Task: estimate the GGA-PBEsol result for the (010) surface of SrCuInSe3 in P21/m (8.1 Å film).
Answer: CBM depth below vacuum 3.8 eV

Task: estimate the DFT-LDA result for Bi on the Ir site in NiAs-type IrSn (16.7% Bi substitution).
Answer: DOS near E$_F$ (about ±0.4 eV) 0.529 states/eV per atom

Q: What does r2SCAN+D3(BJ)+SOC give for V$_2$MoAu(1 1 0) surface in P4/mmm (thickness t = 6.6 Å)?
A: The DOS near E$_F$ (about ±0.2 eV) is 1.067 states/eV per atom.

Q: What does HSE give for ordered CaZn$_{0.5}$Cd$_{0.5}$As$_{0.5}$P$_{0.5}$ in Pm?
A: The atomic volume is 24 Å^3/atom.

Q: What does r²SCAN give for CaZr$_4$Zn$_5$(1 0 1) surface in P4/mmm (thickness t = 13.2 Å)?
A: The WF is 3.7 eV.

Task: estimate the DFT-LDA result for the Al$_\text{Ga}$ defect (site 2 of 3) in In$_3$Ga$_3$PAs$_5$ in Cm (1 out of 9) (remark: doubtful: it includes the strain energy of another functional's geometry).
Answer: substitution energy -0.4 eV

Task: estimate the HSE result for a neutral Cu-on-Pd antisite (next to 2 Cu, 3 In and 7 Pd) in Pd4CuIn in C2/m (36-atom cell).
Answer: DOS near E$_F$ (about ±0.4 eV) 0.274 states/eV per atom

Q: What does r²SCAN give for the In$_\text{Zn}$ defect (next to 4 Ag, 2 Al and 6 Zn) in Ag$_2$Zn$_5$Al in I4/mmm (1 out of 20)?
A: The substitution energy is 0.5 eV.

Q: What does MS-PBEl give for the Ti$_\text{Hf}$ defect in HfNi$_2$Si$_2$ in P4/nmm (1 out of 8) (remark: doubtful: it includes the strain energy of another functional's geometry)?
A: The substitution energy is 0.6 eV.

Q: What does r²SCAN give for the V$_\text{Pt}^{0}$ defect (site 2 of 3) in Ba$_2$Pt$_5$Ga$_4$ in Fmmm (33 atoms per supercell)?
A: The maximum displacement of a host atom from its unrelaxed position is 0.106 Å.

Q: What does HSE12 give for the V$_\text{S}^{0}$ defect (next to 2 In and 1 Sc) in a sheet of ScInS$_3$ (20 atoms per supercell) (remark: doubtful)?
A: The CBM depth below vacuum is 4.6 eV.

Q: What does r2SCAN+SOC give for ordered In$_{0.2}$Ga$_{0.8}$P$_{0.8}$Sb$_{0.2}$(1 0 0) surface in Imm2 (thickness t = 4.0 Å) (remark: doubtful: it includes the strain energy of another functional's geometry)?
A: The surface energy γ is 0.5 J m⁻².

Task: estimate the r2SCAN+D3(BJ)-ATM result for the Ge$_\text{N}$ defect in Ga$_4$NAs$_2$Sb in I$\bar{4}$2m (1 out of 4).
Answer: calculated E$_{gap}$ (HOMO-LUMO) 0.000 eV

Task: estimate the PET-OMat-S (machine-learned potential) result for Fe$_4$Pt$_3$Ni in P4/mmm.
Answer: atomic volume 13 Å^3/atom

Q: What does r2SCAN+SOC give for the Ge$_\text{Bi}$ defect (11-fold site) in a sheet of CuBi (1 out of 16)?
A: The DOS near E$_F$ (about ±0.4 eV) is 0.293 states/eV per atom.

Task: estimate the r²SCAN result for the Cu$_\text{Ga}$ defect in Mo$_2$GaC MAX phase in P6$_3$/mmc (1 out of 8).
Answer: substitution energy 0.9 eV

Q: What does MVS give for the Sc$_\text{Ti}$ defect (site 1 of 2) in h-barium titanate (1 out of 6)?
A: The M$_{tot}$ per cell is 1.006 μB and the maximum site-projected spin moment is 0.111 μB.

Q: What does HSE give for Cs$_3$PtH$_5$ in P4/mbm?
A: The calculated widest band gap in the vicinity of the Fermi level is 3.068 eV and the calculated E$_{gap}$ (HOMO-LUMO) is 3.068 eV.

Task: estimate the HSE result for Be3HgMgZnTe6 in Cm.
Answer: mean Zn–neighbor distance (4 nearest neighbors) 2.630 Å and mean Mg–neighbor distance (4 nearest neighbors) 2.729 Å

Q: What does HSE give for the (110) surface of WO2 in Fm-3m (13.8 Å film) (remark: doubtful: it includes the strain energy of another functional's geometry)?
A: The surface energy γ is 0.2 J m⁻².

Q: What does DFT-LDA give for Y$_2$Sc$_2$AlN$_5$(1 1 0) surface in C2/m (thickness t = 12.1 Å)?
A: The IP is 3.3 eV.

Task: estimate the GGA-PBEsol result for indium(III) telluride(0001) surface in R$\bar{3}$c (thickness t = 10.0 Å).
Answer: CBM depth below vacuum 5.3 eV

Task: estimate the optB86b-vdW result for the Cd$_\text{Mg}$ defect in ordered Mg$_{0.2}$Hg$_{0.4}$Zn$_{0.4}$Se in I$\bar{4}$m2 (1 out of 5) (remark: doubtful: it includes the strain energy of another functional's geometry).
Answer: substitution energy 1.4 eV

Q: What does N12 give for the In$_\text{Cd}$ defect (site 1 of 3) in Mg$_2$Cd$_3$ZnS$_6$ in P3m1 (1 out of 12) (remark: doubtful: the moment doesn't fit the electron count, so bands are partly filled on this k-mesh)?
A: The M$_{tot}$ per cell is 0.741 μB and the maximum site-projected spin moment is 0.151 μB.

Task: estimate the GGA-PBEsol result for the P$_\text{O}$ defect (site 3 of 4) in La$_3$AlO$_6$ in Cmc2$_1$ (1 out of 24).
Answer: substitution energy 6.6 eV

Task: estimate the HSE12 result for a freestanding sheet of ordered GeS$_{0.5}$Te$_{0.5}$.
Answer: calculated electronic band gap 1.2 eV

Q: What does GGA-PBEsol give for the (110) surface of ScHfCuGa in F-43m (9.2 Å film)?
A: The DOS near E$_F$ (about ±0.2 eV) is 0.920 states/eV per atom and the maximum site-projected spin moment is 0.000 μB.

Q: What does HISS give for RhCu$_5$ in P4/mmm?
A: The calculated electronic band gap is 0.0 eV.

Task: estimate the r²SCAN result for the P$_\text{O}$ defect (2-fold site) in BaO$_8$Cl$_2$ in Fddd (1 out of 32).
Answer: substitution energy 4.7 eV

Q: What does PET-OMat-S (machine-learned potential) give for the (110) surface of Y4RuPt3 in P4/mmm (12.1 Å film)?
A: The surface energy γ is 1.1 J m⁻².

Task: estimate the HSE12s result for InGaNAs(0 1 0) surface in Cm (thickness t = 7.4 Å).
Answer: calculated electronic band gap 0.6 eV

Q: What does r²SCAN give for the (100) surface of HfTi4MoN6 in C2/m (9.1 Å film)?
A: The avg. NN distance r$_{NN}$ is 2.042 Å, the film thickness (nucleus to nucleus) is 7.676 Å and the minimum atomic pair distance r$_{min}$ is 1.917 Å.